Computed values

Formula, Symmetry, System, Functional, Computed energy band gap [eV]
FeCo3Ge, Cmcm, "(001) surface, 4.0 Å film", PBEsol, 0.00
ThZrTiO6, Cm, -, PBEsol, 3.28